First-principles data

With PBEsol+U, we obtain for Cu2 Ga1 In1 O4 (P-3m1) an elastic tensor component C33 of 380.0 GPa, an elastic tensor component C44 of 12.48 GPa, a Poisson's ratio from the Hill-averaged bulk and shear moduli of 0.385, a longitudinal wave velocity of the polycrystalline aggregate of 5.466 km s⁻¹, a polycrystalline transverse sound velocity of 2.363 km s⁻¹ and a Debye temperature Θ_D from the average sound velocity of 342.2 K.
With DFT-PBE, we obtain for P2 S1 Zn4 (P4/mmm) a density of 4.667 g cm⁻³, a mean nearest-neighbour distance of 2.495 Å, a lattice parameter a of 5.040 Å, a lattice parameter c of 4.981 Å and an average distance from the P site to its 6 nearest neighbors of 2.510 Å.
With SevenNet-l3i5 (machine-learned potential), we obtain for Ba1 Cd1 Sb2 (I4/mmm) a volume per atom of 33 A^3/atom.
Calculations on Co3 Ni3 Pt2 (P4mm) with DFT-PBE yield a volume per atom of 12 A^3/atom.